DFT results

Formula  Symmetry  System  Method  Remark  Result
MnNiSn  No. 216  (110) surface plane, 10.2 Å thin film  DFT (PBEsol)  doubtful  spin polarisation near the Fermi level -6.64 %
FePt<sub>2</sub>Zn  No. 123  (110) surface plane, 7.8 Å thin film  WC  doubtful  spin polarisation near the Fermi level -55.06 %
Hg2CuTi-type Mn<sub>2</sub>CoGe  -  (110) surface plane, 4.0 Å thin film  r2SCAN meta-GGA  doubtful: the run may have ended in a false, metastable or unconverged electronic or spin state  spin polarisation near the Fermi level -22.03 %
FePt<sub>3</sub>Ga  No. 15  (001) surface plane, 6.6 Å thin film  DFT (PBEsol)  doubtful  spin polarisation near the Fermi level -28.16 %
Pt<sub>4</sub>Ni  No. 12  -  DFT (PBEsol)  -  spin polarisation near the Fermi level -18.72 %; largest spin moment on one atom 0.764 μB
CeOBiS<sub>2</sub>  No. 129  (100) surface plane, 8.0 Å thin film  DFT (PBEsol)  -  spin polarisation near the Fermi level 81.16 %; largest spin moment on one atom 0.617 μB
FeNi2GeO6  R3  Si substituting for Ge, 1 in 4  r2SCAN meta-GGA  -  spin polarisation near the Fermi level 96.92 %; net spin moment of the cell 32 μB; largest spin moment on one atom 3.981 μB
TaCrAlC  No. 186  (10-10) surface plane, 5.1 Å thin film  HSE06 hybrid DFT  doubtful  spin polarisation near the Fermi level -12.68 %
FePd<sub>5</sub>  -  (010)-cut slab, ~11 Å thick, outermost Pd replaced by Pt  BEEF-vdW  -  spin polarisation near the Fermi level -32.90 %; largest spin moment on one atom 3.263 μB
Ca2RhIn3  R-3m  Ti substituting for Ca, 1 in 8  r2SCAN meta-GGA  -  spin polarisation near the Fermi level 11.71 %
Sc<sub>2</sub>TiSnN  No. 123  Fe<sub>Sn</sub> center, x_Fe = 12.5%  r2SCAN+rVV10  -  spin polarisation near the Fermi level -2.31 %; largest spin moment on one atom 2.791 μB
VFe<sub>4</sub>Al<sub>3</sub>  No. 123  Cd<sub>Al</sub> center (site 2 of 2), 1 of 12 replaced  r2SCAN meta-GGA  doubtful: the average over energy may be far from the value at the Fermi level itself, and can even change the other way  spin polarisation near the Fermi level -18.26 %
CoPt<sub>5</sub>  No. 65  (010) surface plane, 5.8 Å thin film  HSE06 hybrid DFT  doubtful  spin polarisation near the Fermi level -11.23 %
Co<sub>2</sub>Te<sub>2</sub>ClBr  No. 25  isolated sheet, thickness of 2 layers  r2SCAN+rVV10  doubtful  spin polarisation near the Fermi level 3.63 %
Co2Pt  -  (001) film, about 11 Å thick  HSE06 hybrid DFT  doubtful  spin polarisation near the Fermi level -31.46 %
CoPd<sub>3</sub>  No. 123  (110) surface plane, 3.8 Å thin film  DFT (PBEsol)  doubtful  spin polarisation near the Fermi level -46.67 %